reaction 13 ZrSi2(s) + Zr(CH3)2Cp2(g) → 14 ZrSi(s) + 12 SiC(s) + 8 H2(g)
functional: optB88-vdW//rev-vdW-DF2
remark: this method missed its lab check, putting depositions too far uphill
ΔE_elec of reaction: -6.67 eV
free energy change of the reaction at 200 °C, 1 bar of each gas: -11.03 eV
free energy change of the reaction at 300 °C, 1 bar of each gas: -11.61 eV
free energy change of the reaction at 400 °C, 1 bar of each gas: -12.19 eV

Rh2 cluster on H-terminated Si(111) (one H per top Si atom), lowest-energy structure found, surface reactions included
functional: r2SCAN+rVV10
remark: this method missed its lab check; an atom lies within the surface; the lowest form lies wholly beneath the top layer; it reacts with the surface, and a lower structure may well be missing
Eb = [n E_adatom/slab − E_cluster/slab − (n − 1) E_slab]/n: 0.34 eV
E/atom above the bulk metal: 0.82 eV